Computed values

Formula, Symmetry, System, Method, Remark, Result
vanadium trialuminide (Al3V), "I4/mmm, tetragonal", "complex of the N interstitial and a vanadium vacancy, D0_22 structure", GGA-PBEsol, not checked against measurements, "formation energy relative to the most stable N site in the extreme Al-rich limit, where a native defect has zero formation energy 0.00 eV; formation energy relative to the most stable N site in the extreme V-rich limit, where a native defect has zero formation energy 1.69 eV; formation energy above that of the most favorable N site, for chemical potentials at the middle of their allowed range 0.56 eV"
Al3Lu, "Pm-3m, cubic", complex of the N interstitial and an Al vacancy, r²SCAN, not checked against measurements, "formation energy relative to the most stable N site in the extreme Al-rich limit, where a native defect has zero formation energy 1.36 eV; formation energy relative to the most stable N site in the extreme Lu-rich limit, where a native defect has zero formation energy 0.00 eV; formation energy above that of the most favorable N site, for chemical potentials at the middle of their allowed range 0.49 eV"
Pt2Al3, "P-3m1, trigonal", off-center N on the Pt site, RPBE, not checked against measurements; a lower pair with a displaced host atom isn't counted, "formation energy relative to the most stable N site in the extreme Pt-rich limit, where a native defect has zero formation energy 0.55 eV"
CuAl, C2/m, "interstitial N next to a vacancy of Al, vacancy on the 4i Al site whose nearest neighbor is Cu at 2.50 Å, cell with β = 125°", r²SCAN, "not checked against measurements; a lower pair with a displaced host atom isn't counted; only metastable, as the same atoms are lower as a pair", "formation energy relative to the most stable N site in the extreme Cu-rich limit, where a native defect has zero formation energy 1.69 eV; formation energy relative to the most stable N site in the extreme Al-rich limit, where a native defect has zero formation energy 2.60 eV; formation energy above that of the most favorable N site, for chemical potentials at the middle of their allowed range 2.15 eV"
Al3Zr, Pm-3m, interstitial N next to a vacancy of Zr, GGA-PBEsol, not checked against measurements, "formation energy relative to the most stable N site in the extreme Al-rich limit, where a native defect has zero formation energy 0.00 eV; formation energy relative to the most stable N site in the extreme Zr-rich limit, where a native defect has zero formation energy 1.05 eV; formation energy above that of the most favorable N site, for chemical potentials at the middle of their allowed range 0.37 eV"
diplatinum silicide (Pt2Si), "I4/mmm, tetragonal", N interstitial, RPBE, not checked against measurements, "formation energy relative to the most stable N site in the extreme Pt-rich limit, where a native defect has zero formation energy 0.31 eV"
titanium disilicide (TiSi2), "Cmcm, orthorhombic", "complex of the N interstitial and a Si vacancy, Si vacancy at Wyckoff 4c, nearest Si neighbor at 2.38 Å", r²SCAN, not checked against measurements, "formation energy relative to the most stable N site in the extreme Ti-rich limit, where a native defect has zero formation energy 0.00 eV; formation energy relative to the most stable N site in the extreme Si-rich limit, where a native defect has zero formation energy 1.53 eV; formation energy above that of the most favorable N site, for chemical potentials at the middle of their allowed range 0.00 eV"